Computed values

[r2SCAN+rVV10] ZrSc5Sb6 [C2/m]: optical reflectivity R at 450 nm = 45 %, optical reflectivity R at 550 nm = 44 %, optical reflectivity R at 633 nm = 45 %, optical reflectivity R at 650 nm = 45 %
[r2SCAN] Mg8PtBi2 [C2/m]: plasma frequency = 3.63 eV, RMS Fermi velocity = 6.79 ×10⁵ m/s, bulk resistivity × electron mean free path = 26.6 ×10⁻¹⁶ Ω m², lowest Drude plasma frequency = 2.47 eV, largest principal value of ωp = 4.20 eV, ρλ along the most favorable axis = 19.8 ×10⁻¹⁶ Ω m²
[r2SCAN] BaFeAsF [P4/nmm]: ΔE_hull = 0.0 meV/atom, cohesive energy Ec = 4.62 eV/atom, mass density = 5.75 g/cm³
[r2SCAN] Y2ScPt4Ga3 [P-4m2]: ΔHf = -1.10 eV/atom
[r2SCAN] Sn8MgLa2 [P4/mmm]: ε2^inter(3 eV) = 11, ε2^inter(5 eV) = 6.1
[r2SCAN] CuTiF6 (copper(II) hexafluorotitanate) [C2/c]: distance between the nearest titanium and fluorine atoms = 1.83 Å, distance between the nearest copper and fluorine atoms = 1.92 Å
[r2SCAN] GaLa10Si5 [C2]: electronic density of states at the Fermi level N(EF) = 0.78 per eV per atom
[HSE06] Ba2NO6H3 [P-62m]: theoretical direct gap Eg^dir = 4.57 eV, theoretical band gap with SOC = 4.54 eV
[r2SCAN+U] FeCu2OCl2 [Cmc2_1]: magnetic moment per atom = 0.00 μB/atom
[r2SCAN+rVV10] 3R-tantalum carbosulfide [R-3m]: mean Bader effective charge QB of Ta = 1.94 e, mean Bader effective charge QB of C = -2.05 e, mean Bader effective charge QB of S = -0.92 e
[r2SCAN+rVV10] Bi3CaSe6 [P2_1/m]: mean Ca Bader volume = 14.1 Å³, mean Bi Bader volume = 23.7 Å³, mean Se Bader volume = 33.1 Å³
[r2SCAN] Cu7BiO12 [Im-3]: ΔHf = -0.69 eV/atom